- HfSeTe [No. 164]: r2SCAN+D3(BJ) (remark: without LO-TO splitting) ω_max(Γ) 215 1/cm
- NbWRu6Si4 [No. 139], 6 GPa: r²SCAN (remark: without LO-TO splitting) ω_max(Γ) 439 1/cm
- HfTiTaPd [No. 99]: PBEsol (remark: without LO-TO splitting) ω_max(Γ) 245 1/cm
- Ba2Sn3O8 [C2/m], +0.75% biaxial strain in the (001) plane: rigid-ion Morse (force field) (remark: without LO-TO splitting) ω_max(Γ) 736 1/cm
- ScAgOSe [No. 129]: PBEsol (remark: without LO-TO splitting) ω_max(Γ) 518 1/cm
- Ca3W2N6 [No. 139]: r²SCAN (remark: without LO-TO splitting) ω_max(Γ) 941 1/cm
- AgTaCl6 [No. 148], 0.5 GPa: r²SCAN (remark: without LO-TO splitting) ω_max(Γ) 380 1/cm
- NiSn [No. 59]: HSE06 (remark: without LO-TO splitting) ω_max(Γ) 230 1/cm